Computed values

HfPtO4 (space group Cmmm), started as P2/m by r2SCAN+rVV10 (remark: doubtful: it includes the strain energy of another functional's geometry) → energy difference ΔE with respect to the I41md phase -19.03 meV atom⁻¹
Cu2CdHfSe2Te2 (space group Fmm2) by r²SCAN (remark: doubtful) → orientationally averaged effective hole mass (harmonic average) 0.621 m_0
tetragonal scheelite bismuth vanadate (space group I41/a), -1% uniaxial strain along [001] by PET-OMAD-S (machine-learned potential) → strain energy 0.502 meV atom⁻¹, uniaxial stress (tension positive) -1.265 GPa
Mn5B2 (space group C2/c), +3% uniaxial strain along [010], other dimensions held by PBEsol → N(E) within ~0.4 eV of EF 1.079 states/eV per atom, degree of spin polarisation around EF 9.48 %, highest spin magnetic moment among all atomic sites 1.294 Bohr magnetons, strain energy 9.514 meV atom⁻¹, uniaxial stress (tension positive) 10.76 GPa